Calculated properties

At the the Bethe-Salpeter equation (on r2SCAN's bands) level, SrHCl (strontium hydride chloride) (No. 129) shows a lowest singlet exciton binding energy from the Bethe–Salpeter equation of 0.537 eV, an energy of the first bright exciton relative to the lowest singlet exciton of 0.000 meV, a total oscillator strength density of the lowest-lying bright exciton of 0.83 per nm³ and an exciton singlet–triplet splitting of 407.8 meV. According to the Bethe-Salpeter equation (on r2SCAN's bands), WO2Cl2 (tungsten dichloride dioxide) (No. 42) has a lowest singlet exciton binding energy from the Bethe–Salpeter equation of 1.023 eV, an energy of the first bright exciton relative to the lowest singlet exciton of 263 meV, a total oscillator strength density of the lowest-lying bright exciton of 0.16 per nm³, a f_osc (first bright exciton, optimal polarization) of 0.5 per nm³ and an exciton singlet–triplet splitting of 343.4 meV. According to the Bethe-Salpeter equation (on r2SCAN's bands), 1:2 ordered perovskite barium magnesium tantalate (gap: G0W0) has a lowest singlet exciton binding energy from the Bethe–Salpeter equation of 0.786 eV, an energy of the first bright exciton relative to the lowest singlet exciton of 283 meV, an energy of the first non-dark singlet exciton relative to the lowest singlet of 118 meV, a total oscillator strength density of the lowest-lying bright exciton of 1.43 per nm³, a f_osc (first bright exciton, optimal polarization) of 2.1 per nm³ and an exciton singlet–triplet splitting of 220.6 meV. At the the Bethe-Salpeter equation (on r2SCAN's bands) level, Li2CeBr4Cl2 (No. 12) shows a lowest singlet exciton binding energy from the Bethe–Salpeter equation of 1.366 eV, an energy of the first bright exciton relative to the lowest singlet exciton of 807 meV, a total oscillator strength density of the lowest-lying bright exciton of 0.15 per nm³, a f_osc (first bright exciton, optimal polarization) of 0.5 per nm³ and an exciton singlet–triplet splitting of 1.8 meV. According to the Bethe-Salpeter equation (on r2SCAN's bands), CdTi(BO3)2 (No. 148) (gap: G0W0) has a lowest singlet exciton binding energy from the Bethe–Salpeter equation of 0.886 eV, an energy of the first bright exciton relative to the lowest singlet exciton of 15 meV, an energy of the first non-dark singlet exciton relative to the lowest singlet of 15 meV and an exciton singlet–triplet splitting of 204.8 meV. At the the Bethe-Salpeter equation (on r2SCAN's bands) level, BaNbO2N (No. 99) shows a lowest singlet exciton binding energy from the Bethe–Salpeter equation of 0.219 eV and an exciton singlet–triplet splitting of 17.5 meV. According to the Bethe-Salpeter equation (on r2SCAN's bands), PbFCl-type strontium fluorobromide has a lowest singlet exciton binding energy from the Bethe–Salpeter equation of 0.651 eV, an energy of the first bright exciton relative to the lowest singlet exciton of 351 meV and an exciton singlet–triplet splitting of 171.6 meV. According to the Bethe-Salpeter equation (on r2SCAN's bands), RbSb4O6Cl (No. 191) has a lowest singlet exciton binding energy from the Bethe–Salpeter equation of 0.719 eV, an energy of the first bright exciton relative to the lowest singlet exciton of 195 meV, an energy of the first non-dark singlet exciton relative to the lowest singlet of 195 meV, a total oscillator strength density of the lowest-lying bright exciton of 4.83 per nm³, a f_osc (first bright exciton, optimal polarization) of 7.2 per nm³ and an exciton singlet–triplet splitting of 589.7 meV. At the the Bethe-Salpeter equation (on r2SCAN's bands) level, cubic Cs2NaSbCl6 shows a lowest singlet exciton binding energy from the Bethe–Salpeter equation of 0.859 eV, an energy of the first bright exciton relative to the lowest singlet exciton of 0.000 meV, a total oscillator strength density of the lowest-lying bright exciton of 2.79 per nm³ and an exciton singlet–triplet splitting of 1039.8 meV. At the the Bethe-Salpeter equation (on r2SCAN's bands) level, Hg2SO4 (C2) shows a lowest singlet exciton binding energy from the Bethe–Salpeter equation of 0.475 eV, an energy of the first bright exciton relative to the lowest singlet exciton of 0.000 meV, a total oscillator strength density of the lowest-lying bright exciton of 0.81 per nm³ and an exciton singlet–triplet splitting of 441.3 meV. According to the Bethe-Salpeter equation (on r2SCAN's bands), Cs3PdH4F (No. 123) has a lowest singlet exciton binding energy from the Bethe–Salpeter equation of 0.713 eV, an energy of the first bright exciton relative to the lowest singlet exciton of 0.000 meV, a total oscillator strength density of the lowest-lying bright exciton of 1.10 per nm³, a f_osc (first bright exciton, optimal polarization) of 3.3 per nm³ and an exciton singlet–triplet splitting of 664.1 meV. At the the Bethe-Salpeter equation (on r2SCAN's bands) level, MoPoO4(SeO3) (No. 156) shows a lowest singlet exciton binding energy from the Bethe–Salpeter equation of 0.588 eV and an exciton singlet–triplet splitting of 567.2 meV. At the the Bethe-Salpeter equation (on r2SCAN's bands) level, KAgO2 (No. 63) shows a lowest singlet exciton binding energy from the Bethe–Salpeter equation of 1.792 eV and an exciton singlet–triplet splitting of 437.1 meV. At the the Bethe-Salpeter equation (on r2SCAN's bands) level, LiMgN (F-43m) shows a lowest singlet exciton binding energy from the Bethe–Salpeter equation of 0.190 eV, an energy of the first bright exciton relative to the lowest singlet exciton of 0.000 meV and a total oscillator strength density of the lowest-lying bright exciton of 1.51 per nm³. At the the Bethe-Salpeter equation (on r2SCAN's bands) level, BaSbO2Cl (Cmcm) shows a lowest singlet exciton binding energy from the Bethe–Salpeter equation of 0.788 eV, an energy of the first non-dark singlet exciton relative to the lowest singlet of 531 meV and an exciton singlet–triplet splitting of 387.6 meV. At the the Bethe-Salpeter equation (on r2SCAN's bands) level, GeBr2 (germanium dibromide) (No. 164) shows a lowest singlet exciton binding energy from the Bethe–Salpeter equation of 0.189 eV. According to the Bethe-Salpeter equation (on r2SCAN's bands), wadeite-type potassium tetrasilicate (gap: G0W0) has a lowest singlet exciton binding energy from the Bethe–Salpeter equation of 0.899 eV, an energy of the first non-dark singlet exciton relative to the lowest singlet of 270 meV and an exciton singlet–triplet splitting of 103.8 meV. According to the Bethe-Salpeter equation (on r2SCAN's bands), antifluorite potassium oxide has a lowest singlet exciton binding energy from the Bethe–Salpeter equation of 0.774 eV, an energy of the first bright exciton relative to the lowest singlet exciton of 0.000 meV, an energy of the first non-dark singlet exciton relative to the lowest singlet of 0.000 meV, a total oscillator strength density of the lowest-lying bright exciton of 3.17 per nm³ and a f_osc (first bright exciton, optimal polarization) of 3.2 per nm³. According to the Bethe-Salpeter equation (on r2SCAN's bands), Li5NCl2 (No. 119) has a lowest singlet exciton binding energy from the Bethe–Salpeter equation of 0.775 eV and an exciton singlet–triplet splitting of 209.8 meV. At the the Bethe-Salpeter equation (on r2SCAN's bands) level, CsLiBe2Cl6 (No. 1) (gap: G0W0) shows a lowest singlet exciton binding energy from the Bethe–Salpeter equation of 1.040 eV, an energy of the first bright exciton relative to the lowest singlet exciton of 159 meV, an energy of the first non-dark singlet exciton relative to the lowest singlet of 48 meV, a total oscillator strength density of the lowest-lying bright exciton of 0.17 per nm³, a f_osc (first bright exciton, optimal polarization) of 0.5 per nm³ and an exciton singlet–triplet splitting of 113.8 meV. According to the Bethe-Salpeter equation (on r2SCAN's bands), In2Al2Si3O10 (No. 43) (gap: G0W0) has a lowest singlet exciton binding energy from the Bethe–Salpeter equation of 1.126 eV, an energy of the first bright exciton relative to the lowest singlet exciton of 0.000 meV, an energy of the first non-dark singlet exciton relative to the lowest singlet of 0.000 meV, a total oscillator strength density of the lowest-lying bright exciton of 2.73 per nm³, a f_osc (first bright exciton, optimal polarization) of 8.2 per nm³ and an exciton singlet–triplet splitting of 1136.0 meV. According to the Bethe-Salpeter equation (on r2SCAN's bands), Hg2HfCl6 (No. 2) has a lowest singlet exciton binding energy from the Bethe–Salpeter equation of 0.382 eV, an energy of the first bright exciton relative to the lowest singlet exciton of 0.000 meV, a total oscillator strength density of the lowest-lying bright exciton of 1.36 per nm³, a f_osc (first bright exciton, optimal polarization) of 4.1 per nm³ and an exciton singlet–triplet splitting of 543.2 meV. At the the Bethe-Salpeter equation (on r2SCAN's bands) level, Hf2TiSiO8 (I-4m2) (gap: G0W0) shows a lowest singlet exciton binding energy from the Bethe–Salpeter equation of 0.798 eV, an energy of the first bright exciton relative to the lowest singlet exciton of 0.000 meV, an energy of the first non-dark singlet exciton relative to the lowest singlet of 0.000 meV, a total oscillator strength density of the lowest-lying bright exciton of 1.01 per nm³, a f_osc (first bright exciton, optimal polarization) of 3.0 per nm³ and an exciton singlet–triplet splitting of 262.7 meV. According to the Bethe-Salpeter equation (on r2SCAN's bands), Sr2MgWO6 (strontium magnesium tungstate) (No. 225) has a lowest singlet exciton binding energy from the Bethe–Salpeter equation of 1.196 eV, an energy of the first bright exciton relative to the lowest singlet exciton of 712 meV, a total oscillator strength density of the lowest-lying bright exciton of 2.69 per nm³ and an exciton singlet–triplet splitting of 326.3 meV. At the the Bethe-Salpeter equation (on r2SCAN's bands) level, ScGaBr6 (No. 149) shows a lowest singlet exciton binding energy from the Bethe–Salpeter equation of 0.765 eV, an energy of the first bright exciton relative to the lowest singlet exciton of 4 meV, a total oscillator strength density of the lowest-lying bright exciton of 0.31 per nm³ and an exciton singlet–triplet splitting of 139.2 meV. According to the Bethe-Salpeter equation (on r2SCAN's bands), (NO2)NO2Cl2F4 (No. 1) has a lowest singlet exciton binding energy from the Bethe–Salpeter equation of 3.049 eV and an exciton singlet–triplet splitting of 982.4 meV. According to the Bethe-Salpeter equation (on r2SCAN's bands), Th2COF2 (P-4m2) has a lowest singlet exciton binding energy from the Bethe–Salpeter equation of 0.465 eV, an energy of the first bright exciton relative to the lowest singlet exciton of 0.000 meV, a total oscillator strength density of the lowest-lying bright exciton of 0.87 per nm³ and an exciton singlet–triplet splitting of 70.8 meV. At the the Bethe-Salpeter equation (on r2SCAN's bands) level, K2Si2O5 (potassium disilicate) (No. 9) (gap: G0W0) shows a lowest singlet exciton binding energy from the Bethe–Salpeter equation of 1.164 eV, an energy of the first bright exciton relative to the lowest singlet exciton of 0.000 meV, an energy of the first non-dark singlet exciton relative to the lowest singlet of 0.000 meV, a total oscillator strength density of the lowest-lying bright exciton of 0.26 per nm³, a f_osc (first bright exciton, optimal polarization) of 0.8 per nm³ and an exciton singlet–triplet splitting of 209.8 meV. According to the Bethe-Salpeter equation (on r2SCAN's bands), K2GaNbS4 (I-42m) has a lowest singlet exciton binding energy from the Bethe–Salpeter equation of 0.726 eV and an exciton singlet–triplet splitting of 56.6 meV. According to the Bethe-Salpeter equation (on r2SCAN's bands), CdBr2F8 (No. 124) (gap: HSE06) has a lowest singlet exciton binding energy from the Bethe–Salpeter equation of 2.275 eV, an energy of the first non-dark singlet exciton relative to the lowest singlet of 1781 meV and an exciton singlet–triplet splitting of 815.0 meV. According to the Bethe-Salpeter equation (on r2SCAN's bands), KYS2 (R-3m) has a lowest singlet exciton binding energy from the Bethe–Salpeter equation of 0.537 eV, an E(first bright exciton) − E(S1) of 0.000 meV, a total oscillator strength density of the lowest-lying bright exciton of 0.31 per nm³, a f_osc (first bright exciton, optimal polarization) of 0.5 per nm³ and an exciton singlet–triplet splitting of 131.1 meV. According to the Bethe-Salpeter equation (on r2SCAN's bands), NaPdPCl6 (No. 1) has a lowest singlet exciton binding energy from the Bethe–Salpeter equation of 2.092 eV, an energy of the first bright exciton relative to the lowest singlet exciton of 1186 meV, an energy of the first non-dark singlet exciton relative to the lowest singlet of 284 meV, a total oscillator strength density of the lowest-lying bright exciton of 0.10 per nm³, a f_osc (first bright exciton, optimal polarization) of 0.3 per nm³ and an exciton singlet–triplet splitting of 516.2 meV.